First-principles data

According to rev-vdW-DF2, the MoO2Br2 adsorbate on the Si termination of Mo3Si(110) with an existing CH3 adlayer (7.4 CH3 nm⁻²) (lateral cell area: 1.35 nm²) (remark: the surface itself rearranges; the layer rearranges into a higher form than its reference, and a lower one may exist; the layer has a lower arrangement that the search missed) has a longest Mo-O bond length within the adsorbate of 2.08 Å.